Computed values

The reaction O-H* + Ru(EtCp)2 → O-Ru(EtCp)* + EtCpH (Ru(EtCp)2 = bis(ethylcyclopentadienyl)ruthenium) at a full inhibitor layer of acetylacetone (enol) (bound by Hacac → C5H7O2* + H*; 0.7 per nm²) on amorphous SiO2 with 4.1 OH per nm² (1.45 nm² cell, gas at 10 Pa) was studied in transition-state theory on HSE06-D3(BJ)//r2SCAN+rVV10 (remark: not checked against measurements; one patch of a glass that a learned potential made; the slab has a lower form; with estimated vibrations), where its log10 of the rate constant of desorption of the gaseous product in s⁻¹ (250 °C) equals 2.7 and its log10 of the reaction probability per collision (250 °C) equals -18.2.